SnBi2S4 (space group Pnma) | r2SCAN+rVV10 | elastic shear modulus 22.0 GPa | E-modulus 55.0 GPa | Poisson's ratio (μ) 0.25 | calculated density 6.37 g/cm3 | K 33.8 GPa | A^U 0.54
Sn4PtRh2 (space group R-3m) | r2SCAN | elastic shear modulus 46.3 GPa | E-modulus 124 GPa | Poisson's ratio (μ) 0.34 | calculated density 10.2 g/cm3 | K 131 GPa | A^U 0.86
NiAs-type MnSb (space group P63/mmc) | r2SCAN | elastic shear modulus 34.6 GPa | E-modulus 85.8 GPa | Poisson's ratio (μ) 0.24 | calculated density 6.79 g/cm3 | K 53.7 GPa | A^U 0.52 [lab value: density = 6.9 g/cm³]
Pd12VZr3 (space group P4/mmm) | r2SCAN | elastic shear modulus 87.8 GPa | E-modulus 227 GPa | Poisson's ratio (μ) 0.29 | calculated density 10.6 g/cm3 | K 183 GPa | A^U 0.28
Y6PdSi2 (space group P-62m) | r2SCAN | elastic shear modulus 31.5 GPa | E-modulus 81.8 GPa | Poisson's ratio (μ) 0.30 | calculated density 5.02 g/cm3 | K 67.2 GPa | A^U 0.40
Al3LaGe (space group I4mm) | r2SCAN | elastic shear modulus 28.5 GPa | E-modulus 76.0 GPa | Poisson's ratio (μ) 0.33 | calculated density 4.69 g/cm3 | K 74.6 GPa | A^U 0.43
ordered Ta2.5Nb0.5Rh (space group P-4m2) | r2SCAN | elastic shear modulus 114 GPa | E-modulus 295 GPa | Poisson's ratio (μ) 0.29 | calculated density 14.7 g/cm3 | K 234 GPa | A^U 0.62
vacancy-ordered double perovskite PdCs2I6 | r2SCAN+rVV10 | elastic shear modulus 7.7 GPa | E-modulus 19.7 GPa | Poisson's ratio (μ) 0.28 | calculated density 5.23 g/cm3 | K 15.1 GPa | A^U 0.70
SnCuYS3 (space group Ama2) | r2SCAN | elastic shear modulus 23.0 GPa | E-modulus 58.7 GPa | Poisson's ratio (μ) 0.27 | calculated density 4.61 g/cm3 | K 43.2 GPa | A^U 1.2
C22H32S4 (space group P-1) | r2SCAN+rVV10 | elastic shear modulus 5.1 GPa | E-modulus 13.5 GPa | Poisson's ratio (μ) 0.32 | calculated density 1.39 g/cm3 | K 11.4 GPa | A^U 6.2
Mn6Ge2CN (space group P-4m2) | r2SCAN | elastic shear modulus 63.5 GPa | E-modulus 159 GPa | Poisson's ratio (μ) 0.25 | calculated density 6.47 g/cm3 | K 105 GPa | A^U 0.56
Co2Sb3 (space group R-3c) | r2SCAN | elastic shear modulus 57.5 GPa | E-modulus 147 GPa | Poisson's ratio (μ) 0.28 | calculated density 8.39 g/cm3 | K 111 GPa | A^U 0.57
DyBi2O4Cl (space group P4/mmm) | r2SCAN | elastic shear modulus 41.3 GPa | E-modulus 105 GPa | Poisson's ratio (μ) 0.28 | calculated density 8.45 g/cm3 | K 70.0 GPa | A^U 2.0
Fe5ZrSi3 (space group P4/mmm) | r2SCAN | elastic shear modulus 79.5 GPa | E-modulus 206 GPa | Poisson's ratio (μ) 0.29 | calculated density 6.45 g/cm3 | K 166 GPa | A^U 1.9
Sc5GeTe4 (space group I4/m) | r2SCAN | elastic shear modulus 37.4 GPa | E-modulus 94.1 GPa | Poisson's ratio (μ) 0.26 | calculated density 5.42 g/cm3 | K 64.8 GPa | A^U 0.56
AlIn4AgTe8 (space group P-42m) | r2SCAN+rVV10 | elastic shear modulus 14.7 GPa | E-modulus 37.8 GPa | Poisson's ratio (μ) 0.29 | calculated density 5.58 g/cm3 | K 29.7 GPa | A^U 0.82
NiCo2Te6 (space group P-31m) | r2SCAN+rVV10 | elastic shear modulus 22.8 GPa | E-modulus 59.7 GPa | Poisson's ratio (μ) 0.31 | calculated density 7.71 g/cm3 | K 44.3 GPa | A^U 2.1
NiCo4Ti5 (space group P4/mmm) | r2SCAN | elastic shear modulus 78.1 GPa | E-modulus 202 GPa | Poisson's ratio (μ) 0.29 | calculated density 6.64 g/cm3 | K 162 GPa | A^U 0.01
Fe9Nb2Sc (space group R-3m) | r2SCAN | elastic shear modulus 90.6 GPa | E-modulus 228 GPa | Poisson's ratio (μ) 0.26 | calculated density 7.46 g/cm3 | K 159 GPa | A^U 0.13
La4PdIn (space group F-43m) | r2SCAN | elastic shear modulus 16.0 GPa | E-modulus 43.0 GPa | Poisson's ratio (μ) 0.34 | calculated density 6.85 g/cm3 | K 45.7 GPa | A^U 0.00
Zn4ScY3 (space group R-3m) | r2SCAN | elastic shear modulus 39.7 GPa | E-modulus 99.7 GPa | Poisson's ratio (μ) 0.26 | calculated density 5.49 g/cm3 | K 68.4 GPa | A^U 0.52
RhHf3N (space group Cmcm) | r2SCAN | elastic shear modulus 90.3 GPa | E-modulus 234 GPa | Poisson's ratio (μ) 0.29 | calculated density 13.4 g/cm3 | K 189 GPa | A^U 0.24
Cr2Sr3O6 (space group I4/mmm) | r2SCAN+U | elastic shear modulus 69.8 GPa | E-modulus 177 GPa | Poisson's ratio (μ) 0.27 | calculated density 5.11 g/cm3 | K 125 GPa | A^U 0.35
Sc5Ni4Zn (space group P4/mmm) | r2SCAN | elastic shear modulus 44.4 GPa | E-modulus 117 GPa | Poisson's ratio (μ) 0.32 | calculated density 5.40 g/cm3 | K 107 GPa | A^U 0.22